Simulation summary

cubic BaPb3 [Pm-3m] by PBEsol (remark: doubtful) -> mean density of states in a window of roughly ±0.2 eV centred on E_F 0.317 states/eV per atom, mean Fermi speed 4.644 10⁵ m/s
triclinic C22H12Se4 [P-1], constrained to the C22H12S4 lattice by r²SCAN+D3(BJ) -> calculated E_g^dir 1.685 eV
monoclinic AuAgSn4 [C2/m] by r²SCAN-L (remark: doubtful: it includes the strain energy of another functional's geometry) -> formation energy per atom 0.04 eV/atom
GaAlN2 [Cm], -0.8% biaxial strain in the (001) plane by PBEsol -> CBM effective mass 0.25 mₑ
hexagonal Ti4AuC2As [P-6m2] by PBEsol -> V/N 13.2 Å³/atom
Zr6SiGe5 [C2] by PBEsol -> V/N 18.1 Å³/atom
orthorhombic Nb4Au [Fmmm], +2.4% [001] uniaxial strain by r²SCAN -> mean density of states in a window of roughly ±0.2 eV centred on E_F 0.841 states/eV per atom, E(ε) − E(0) 4.279 meV/atom, uniaxial stress σ (positive in tension) 3.976 GPa
rhombohedral Mg2HgZn2Te5 [R3m] by MACE-MPA-0 (machine-learned potential) -> V/N 33.2 Å³/atom
rhombohedral MgHf2C [R3m] by WC -> formation energy per atom -0.52 eV/atom
CoCu5 [P2/m], on the lattice of AlCu5 by PBEsol -> longitudinal wave velocity of the polycrystalline aggregate 4.722 km s⁻¹, shear sound speed (polycrystalline) 2.378 km s⁻¹, Debye temperature Θ_D from the average sound velocity 348.5 K
Ga2SiSe [Aem2] by vdW-DF-cx -> formation energy per atom -0.23 eV/atom
cubic Ir3Si [Fm-3m] by r²SCAN -> crystal density 17.69 g/cm^3, average nearest-neighbor distance 2.641 Å, lattice parameter a 6.100 Å, Ir-site bond length averaged over the 8 nearest neighbours 2.641 Å; vs experiment: Ir3Si (I4/mcm): density 18.511 g/cm³ (X-ray)